{"formula": "ordered In0.4Ga0.6As", "sg": "R3m", "case": "(11-20)-oriented surface, film thickness 8.2 Å", "xc": "r2SCAN+D3(BJ)", "electron affinity [eV]": 3.9}
{"formula": "Al4N3F3", "sg": "C2", "case": "(100)-oriented surface, film thickness 4.1 Å", "xc": "PBE0@PBE", "computed band gap [eV]": 2.4}
{"formula": "CsI", "case": "(001) film, ~12 Å thick, outermost Cs replaced by Ag", "xc": "PBE+D3", "computed band gap [eV]": 0.9}
{"formula": "ordered ScIn0.5Ga0.5O3", "sg": "R3", "case": "neutral Ga vacancy defect, calculated in a cell of 40 atoms", "xc": "PBEsol", "mean outward shift of the defect site's first shell of neighbours [Å]": 0.237, "largest shift of a host atom [Å]": 0.326}